{"compound": "IGZO", "space_group": "No. 10", "system": "Pt on the Ga site (Pt_{Ga}), net charge -1, row-wise ordering of Ga and Zn atoms", "method": "r2SCAN meta-GGA", "remark": "such values missed their lab check", "ΔEB(O 1s) relative to the perfect crystal (initial state, mean of 2 atoms 4.3 Å from the defect centre) [eV]": -0.65}
{"compound": "BuOH adsorbed on amorphous SiO2 with 2.1 OSiMe3 and 2.1 OH per nm²", "system": "0.69 intact molecules per nm²", "method": "RPBE-D3//r2SCAN+rVV10", "remark": "not checked against measurements; distant slab atoms move, so it may depend on the cell's size; one small patch, and a learned potential made the glass; the surface is metastable, as it has a lower form", "Ead (negative values indicate attraction to the surface) [eV]": -0.82}